[PBEsol] palladium diffusion in bulk face-centered cubic copper (remark: the same calculation in r2SCAN missed its lab check): overall diffusion activation energy (migration plus any defect formation) = 2.20 eV